Calculated properties

- orthorhombic PbHgSe2 [Pmc2_1, orthorhombic]: HSE calculated band-gap energy 1.60 eV
- monoclinic La3Zn2Ga2 [C2/m, monoclinic]: HSE heat of formation -0.54 eV atom⁻¹
- tetragonal Nb3Au2 [I4/mmm, tetragonal], +1% biaxial strain parallel to (001), zero out-of-plane strain: r²SCAN mean distance to the closest neighbouring atom 2.862 Å, shortest center-to-vertex distance in the Au coordination polyhedron 2.860 Å, d_max from Au to its first coordination shell 3.434 Å
- L-LiTa3O8: GGA-PBEsol min. optical phonon freq. at Γ (imag. as negative) 46.50 cm^-1, orientationally averaged electronic relative permittivity ε_r,∞ 5.133, directionally averaged long-wavelength refractive index 2.266